Zn2InAl3O8 (R-3m)
functional: DFT (PBEsol)
static permittivity: 10.2

Cd$_4$Cu$_4$As$_3$P (I4mm, no. 107), at the lattice parameters of Mg$_4$Cu$_4$As$_3$P
functional: PET-OMAD-S (machine-learned potential)
lowest optical phonon at the zone centre (negative if imaginary): 45.04 cm⁻¹

RbKTl$_2$BrCl$_3$ (Pm, no. 6)
functional: DFT (PBEsol)
remark: doubtful
hole mass (harmonic mean over directions): 1.629 m_e

SbSAt (P21/m)
functional: DFT (PBEsol)
mean electron mass: 0.19 m_e

VRuAgAu (Pmmm)
functional: OFR2
remark: doubtful
density of states within about 0.2 eV of the Fermi level: 0.499 states/eV per atom
mean Fermi velocity: 2.994 10⁵ m/s
spin polarisation near the Fermi level: 73.46 %
largest spin moment on one atom: 1.454 μB

VAu$_7$ (Fm$\bar{3}$m, no. 225)
functional: r2SCAN meta-GGA
net moment: 0.43 μB/atom

LaAuO2 (R-3m), at 12 GPa
functional: DFT-LDA
mean electronic relative permittivity: 5.497
long-wavelength refractive index (mean over directions): 2.345
birefringence (extraordinary less ordinary index): -0.082

CaZrPd$_2$ (P4/mmm, no. 123)
functional: HSE06 hybrid DFT
remark: doubtful
density of states within about 0.2 eV of the Fermi level: 0.476 states/eV per atom
mean Fermi velocity: 5.397 10⁵ m/s

BaTl$_2$Te$_4$ (P4/nbm, no. 125)
functional: DFT (PBEsol)
elastic constant C44: 4.81 GPa
Poisson's ratio (Hill average): 0.327
longitudinal speed of sound in a polycrystal: 2.153 km/s
transverse speed of sound in a polycrystal: 1.092 km/s
elastic Debye temperature: 109.8 K

CuSnBi (P6$_3$mc, no. 186), at 1 GPa
functional: LAK
volume: 27.7 Å³/atom

NaCdP (F-43m)
functional: HSEsol
calculated smallest direct gap: 0.873 eV
hole mass (harmonic mean over directions): 0.167 m_e

BeCdZn$_2$S$_4$ (R3m, no. 160), biaxially strained by +3% in the (0001) plane, cell otherwise fixed
functional: DFT (PBEsol)
energy relative to the unstrained cell: 16.80 meV/atom
mean in-plane stress, positive in tension: 4.394 GPa

K$_2$LiIrH$_6$ (P$\bar{3}$m1, no. 164)
functional: DFT (PBEsol)
lowest optical phonon at the zone centre (negative if imaginary): 81.39 cm⁻¹

CdTl$_4$P$_4$S (R3m, no. 160), at 1.5 GPa
functional: BEEF-vdW
remark: without LO-TO splitting
top optical phonon: 297 cm-1

FrCsBaSrF$_6$ (F$\bar{4}$3m, no. 216)
functional: DFT (PBEsol)
mean electron mass: 0.43 m_e

KRhS2 (P-3m1)
functional: PET-OMAD-S (machine-learned potential)
lowest optical phonon at the zone centre (negative if imaginary): 99.83 cm⁻¹

LaLuNiCu (Amm2, no. 38)
functional: DFT (PBEsol)
lowest optical phonon at the zone centre (negative if imaginary): 88.44 cm⁻¹
electron-phonon coupling constant λ: 0.586
electrons' mean free path at 300 K: 3.452 nm

Li$_2$BaCaSbAs (C2/m, no. 12)
functional: HSE06 hybrid DFT
calculated band gap: 1.02 eV

Be$_4$Br$_6$ICl (P1, no. 1)
functional: SevenNet-l3i5+D3(BJ) (machine-learned potential)
volume: 26.3 Å³/atom

Y2Mn2CSi2 (C2/m), at 1.5 GPa
functional: PBEsol+SOC
net moment: 0.26 μB/atom

Hf2Nb2In (I4/mmm)
functional: LDA (VWN)
density of states within about 0.4 eV of the Fermi level: 0.865 states/eV per atom

Rb$_2$PtSe$_2$ (Immm, no. 71), at the lattice parameters of Rb$_2$PtS$_2$
functional: r2SCAN meta-GGA
static permittivity: 7.6

Sr2ScO3Cl (P4/nmm), +3% uniaxial strain along [110]
functional: r2SCAN meta-GGA
calculated smallest direct gap: 4.699 eV

NaLiAg$_2$HfS$_4$ (P$\bar{4}$2m, no. 111)
functional: DFT (PBEsol)
volume: 24.0 Å³/atom

Mg4SSe2Te (P-4m2)
functional: PET-OMAD-S (machine-learned potential)
energy of formation: -1.15 eV/atom

Y$_2$Ga$_2$Se (R$\bar{3}$m, no. 166)
functional: r2SCAN meta-GGA
phonon-limited resistivity at 300 K: 31.8 μΩ cm

MgHgS2 (P3m1), +1.5% uniaxial strain along [1-100]
functional: r2SCAN meta-GGA
volume: 24.5 Å³/atom

W$_2$CrSe$_4$Te$_2$ (P3m1, no. 156), uniaxial [0001] strain of -1.2%
functional: r2SCAN meta-GGA
remark: not the ground state; doubtful
calculated smallest direct gap: 0.725 eV

In$_3$AlP$_3$Sb (Pmm2, no. 25), (100)-plane biaxial strain: +3%
functional: HSE06 hybrid DFT
lattice constant a: 4.153 Å
lattice constant b: 8.630 Å
lattice constant c: 6.146 Å
density: 4.418 g/cm³
mean distance to the nearest neighbour: 2.542 Å
shortest distance from In to its first shell of neighbours: 2.583 Å

Ca$_2$La$_4$CoNi$_3$ (Cm, no. 8), (001)-plane biaxial strain: +1%
functional: HSE12s
density of states within about 0.2 eV of the Fermi level: 0.742 states/eV per atom
energy relative to the unstrained cell: 1.397 meV/atom
mean in-plane stress, positive in tension: 0.756 GPa

Al$_3$GaP$_3$As (Pmm2, no. 25)
functional: mTASK
calculated smallest direct gap: 2.749 eV

Hf$_2$CuPd (Fm$\bar{3}$m, no. 225)
functional: HSE06 hybrid DFT
volume: 17.8 Å³/atom